SiCl4* dissociation to SiCl3* + Cl* on the (110) face of Si-terminated Mo3Si carrying 3.7 N(CH3)2 per nm², surface cell area 1.35 nm²; optB88-vdW//rev-vdW-DF2 (remark: the same calculation in rev-vdW-DF2 missed its lab check on clean surfaces' barriers; the search may have missed a lower arrangement of the layer; DFT didn't follow the whole path; the clean surface's value is doubtful); transition-state destabilization relative to the clean surface, both energies referenced to the gas (positive = less stable) 0.89 eV
reaction Ru(chd)(CO)3* → Ru(cyclo[CH2CHCHCHCHCH])(CO)3* + H* on Ru(10-15) precovered with 5.9 O per nm², 1.69 nm² cell, chd: 1,3-cyclohexadiene; optB88-vdW//rev-vdW-DF2 (remark: the same calculation in rev-vdW-DF2 missed its lab check on clean surfaces' barriers; the layer rearranges into a higher form than its reference, and a lower one may exist; the search may have missed a lower arrangement of the layer; the clean surface was searched harder than the layer; it binds differently on the clean surface); transition-state destabilization relative to the clean surface, both energies referenced to the gas (positive = less stable) 1.71 eV
the reaction Ir(CH2CHCHCH2)(Cp)* → Ir(CH2CHCHCH2)* + (Cp)* on Ir(211) precovered with 7.7 NH per nm², 1.82 nm² cell; rev-vdW-DF2 (remark: this method missed its lab check on clean surfaces' barriers; the clean surface was searched harder than the layer; the clean surface's value is doubtful); transition-state destabilization relative to the clean surface, both energies referenced to the gas (positive = less stable) 3.63 eV
CH3CH2OH* → CH3CHOH* + H* on Cp-precovered Rh(111) (1.9 Cp/nm²), surface cell area 1.57 nm²; r²SCAN+rVV10//rev-vdW-DF2 (remark: the same calculation in rev-vdW-DF2 missed its lab check on clean surfaces' barriers; the slab's lower magnetic state isn't used; it binds differently on the clean surface; the clean surface's cell may differ in width); transition-state destabilization relative to the clean surface, both energies referenced to the gas (positive = less stable) 0.09 eV
the reaction MoO2F2* → MoOF2* + O* on Mo(110) precovered with 14.3 Al per nm², 1.12 nm² cell; r²SCAN+rVV10//rev-vdW-DF2 (remark: the same calculation in rev-vdW-DF2 missed its lab check on clean surfaces' barriers; the clean surface was searched harder than the layer); transition-state destabilization relative to the clean surface, both energies referenced to the gas (positive = less stable) 0.99 eV
the reaction SiCl4* → SiCl3* + Cl* on Si-terminated C54-TiSi2(111) precovered with 3.3 (Cp) per nm², 1.82 nm² cell; RPBE//rev-vdW-DF2 (remark: the clean surface's cell may differ in width); transition-state destabilization relative to the clean surface, both energies referenced to the gas (positive = less stable) 1.15 eV